First-principles data

Q: What does rigid-ion Morse (force field) give for ordered Ge0.5Si0.5O2 (P-42_1m) (biaxial ε∥ = +2.4%, (001) plane)?
A: The total energy per atom referenced to zero strain is 13.07 meV/atom and the mean in-plane stress σ∥ (positive = tensile) is 9.167 GPa.

Task: estimate the CHGNet 0.3.0 (machine-learned potential) result for CuAlCr4S8 (F-43m) (biaxial ε∥ = +1.5%, (001) plane).
Answer: total energy per atom referenced to zero strain 1.806 meV/atom and mean in-plane stress σ∥ (positive = tensile) 1.099 GPa